DFT results

[r2SCAN+rVV10] Rb2Hg2UBr6 (space group C2/m, #12): electron effective mass along a direction 11° from [101] = 16 m₀
[r2SCAN+rVV10 shifted to the HSE06 gap] Na3La2SmS6 (space group C2/m, #12): refractive index at 589 nm normal to the ab plane = 2.25, a-axis refractive index at 589 nm = 2.39, refractive index nb at 589 nm = 2.39
[r²SCAN] La6IrZn5 (space group Cmmm, #65): 3d orbital population per Zn atom (occupied states) = 9.9, occupied Zn 3d band centre relative to EF = -7.24 eV
[r²SCAN] Ta5Ir4Au (space group P4/mmm): ε″ (interband, 0.5 eV) = 77, ε″ (interband, 0.75 eV) = 32, ε″ (interband, 1 eV) = 23, ε″ (interband, 1.25 eV) = 16, ε″ (interband, 1.5 eV) = 11, ε″ (interband, 2 eV) = 14